[GGA-PBEsol] B2 C1 Te1 in I-42d (remark: without LO-TO splitting): highest-frequency Γ mode without LO–TO splitting = 874 cm-1
[HISS] K2 Pt1 S2 in Immm: theoretical energy gap = 3.0 eV
[r²SCAN] As1 Bi2 Na3 Sr3 Zn3 in Imm2: ρ = 5.038 g/cc, average nearest-neighbor distance ⟨dNN⟩ = 3.201 Å, unit-cell edge length a = 5.383 Å, length of lattice vector b = 16.28 Å, c-axis lattice parameter = 7.680 Å, average distance from Bi to its 8 nearest neighbors = 3.385 Å
[HSE06] kesterite Ag2ZnSiS4: theoretical direct gap Eg,dir = 2.957 eV, hole eff. mass (directional harmonic avg.) = 0.920 m_0 [measured: Ag2ZnSiS4 (monoclinic, Pc): band gap 3.28 eV (direct)]
[r²SCAN] Ga3 N2 P1 in Cmc21: average volume per atom = 14 Å^3/atom
[r2SCAN+D3(BJ)-ATM] Be1 P2 Rb4 in R-3m: one-third of the trace of the high-frequency dielectric tensor = 4.057, long-wavelength index of refraction (isotropic average) = 2.014
[GGA-PBEsol] Cr2 Mo1 Si1 in Ama2: polycrystalline P-wave velocity = 7.727 km/s, polycrystalline transverse sound velocity = 4.380 km/s, θD from elastic constants = 628.3 K
[EAM (force field)] Cu3 Pd1 Pt2 in P4/mmm (remark: doubtful: it relaxed to a cell whose proportions differ from the given one's by over 8%; without LO-TO splitting): highest-frequency Γ mode without LO–TO splitting = 241 cm-1
[r²SCAN] K1 O2 Sc1 in P63/mmc (remark: without LO-TO splitting): highest-frequency Γ mode without LO–TO splitting = 614 cm-1
[r²SCAN] BaMgPdZn in Cm: average volume per atom = 26 Å^3/atom
[r2SCAN+SOC] Cr1 Ir3 in Pm-3m, uniaxial strain ∥ [111]: +3%: magnetization M = 0.4 μ_B/atom
[r²SCAN] Cs1 H6 K2 N3 in Cm (remark: doubtful: the cell and its end members may not have kept one structure): ΔH_mix relative to CsH2N (Cm) and KH2N (Cm) = 4.190 meV per atom